* α-manganous sulfate, neutral Mn vacancy (V$_{\mathrm{Mn}}$), 36 atoms/cell: DFT (PBE) average outward relaxation of the first-neighbor shell around the defect 0.253 Å, largest atomic shift in the host crystal 0.300 Å
* trigonal Cd5 O6 Zn1 in P31m: DFT (PBEsol) volume per atom 15.5 Å³/atom